Computed values

- Li4Cd2SnGeS8 (space group Pm), at 0.5 GPa: r²SCAN volume 21.8 Å³ per atom
- ZnSiN2 (space group P3m1): PBE (remark: without LO-TO splitting) ω_max(Γ) 985 cm⁻¹
- Cs2AgPBr6 (space group P4/mmm): r²SCAN electronic density of states near the Fermi level (within about 0.2 eV) 0.147 states/eV per atom
- tetragonal Pb2SnTiO6 (space group P4/mmm, #123): LDA formation energy per atom -2.19 eV per atom
- tetragonal LiMg (space group P4/mmm, #123): revPBE electronic density of states near the Fermi level (within about 0.2 eV) 0.415 states/eV per atom, free-carrier plasma energy averaged over all directions 6.966 eV, ħω_p,ab 6.988 eV, c-axis Drude plasma frequency 6.922 eV, ρ0λ averaged over transport directions 10.09 10⁻¹⁶ Ω m², in-plane ρλ product 10.04 10⁻¹⁶ Ω m²
- rhombohedral Mo3Ru3Co (space group R3m, #160), -1.5% (0001) biaxial strain: PET-OMat-S (machine-learned potential) strain-induced change in total energy 10.22 meV atom⁻¹, direction-averaged in-plane stress σip (positive for tension) -7.959 GPa
- In3GaPAs3 (space group Pmm2): r²SCAN volume 26.3 Å³ per atom
- Ag2S (space group Pn-3m): PBE calculated energy gap 1.70 eV; vs experimental value: Ag2S (P21/c): band gap = 1.0 eV (300 K)
- Co3GaN (space group Pm-3m): PBEsol volume 10.1 Å³ per atom
- Fe2PtPd (space group Cmmm): WC magnetic moment 1.63 μ_B/atom
- orthorhombic PtRh2Ni3Al6 (space group Pmm2, #25): r²SCAN (remark: doubtful: it includes the strain energy of another functional's geometry) formation energy per atom -0.85 eV per atom
- monoclinic TiSi2O6 (space group C2, #5): PBE0 calculated minimum direct band gap 6.679 eV